Crystal & Method & Remark & Adsorption energy referenced to the isolated gas-phase atom (negative if bound) [eV] \\
\hline
silver adatom on ruthenium (10$\bar{1}$0) & DFT (PBEsol) & the same calculation in r2SCAN+rVV10 missed its lab check on metal adatoms & -3.180 \\
one Ru adatom on 0.25 ML C/Ir(111) & r²SCAN+rVV10 & this method missed its lab check on metal adatoms; the added element's arrangement is assumed & -7.229 \\
a single Os adatom on bare β-Si3N4(0001) & rev-vdW-DF2 & the same calculation in r2SCAN+rVV10 missed its lab check on metal adatoms; the surface is metastable, as it has a lower form & -6.124 \\
antimony adatom on platinum (111) & DFT (PBEsol) & not checked against measurements & -5.143 \\
adsorbed Mn monomer on compressively strained Cu(110) (1.5%, biaxial) & RPBE & the same calculation in r2SCAN+rVV10 missed its lab check on metal adatoms & -2.416 \\
palladium adatom on niobium (110) & r²SCAN+rVV10 & this method missed its lab check on metal adatoms & -5.022 \\
W adatom (single) on W(110), top layer W_3Au in composition & RPBE & the same calculation in r2SCAN+rVV10 missed its lab check on metal adatoms; the added element's arrangement is assumed & -6.369 \\
isolated Mo adatom on Al(111) with 25% Pd in the top layer & r²SCAN+rVV10 & this method missed its lab check on metal adatoms; the adatom is partly embedded, or the surface buckles under it; functionals disagree on its spin; the added element's arrangement is assumed & -3.116 \\
adsorbed Ni monomer on compressively strained Ta(110) (3%, biaxial) & RPBE & the same calculation in r2SCAN+rVV10 missed its lab check on metal adatoms & -4.577 \\
isolated C adatom on a 1T-SnS$_{2}$ monolayer & DFT (PBEsol) & not checked against measurements; the adatom is metastable, as it's lower once it enters or rearranges the surface & -5.122 \\
Al adatom (single, isolated) on monolayer h-BN & r²SCAN+rVV10 & this method missed its lab check on metal adatoms & -0.297 \\
single Zn adatom on clean MgO(100) & HSE06+D3(BJ)//r²SCAN+rVV10 & the same calculation in r2SCAN+rVV10 missed its lab check on metal adatoms & -0.314 \\
isolated Si adatom on fully H-terminated diamond(111), one H per top C atom & DFT (PBEsol) & not checked against measurements & -0.527 \\
a single S adatom on Pd(100) & DFT (PBEsol) & not checked against measurements & -6.320 \\
one W adatom on 0.25 ML C/Rh(111) & r²SCAN+rVV10 & this method missed its lab check on metal adatoms; the adatom is metastable, as it's lower once it enters or rearranges the surface; the program warned about an electronic state; the slab's magnetism may be an artefact; the added element's arrangement is assumed & -7.851 \\
a single V adatom on Ni(100) & RPBE & the same calculation in r2SCAN+rVV10 missed its lab check on metal adatoms; functionals disagree on its spin & -4.089 \\
single Cu atom adsorbed on a two-monolayer pseudomorphic Cu film on Mo(110) & DFT (PBEsol) & the same calculation in r2SCAN+rVV10 missed its lab check on metal adatoms; the adatom is partly embedded, or the surface buckles under it; the added element's arrangement is assumed & -3.753 \\
a single B adatom on Ti(0001) & RPBE & not checked against measurements; the adatom is metastable, as it's lower once it enters or rearranges the surface & -5.205 \\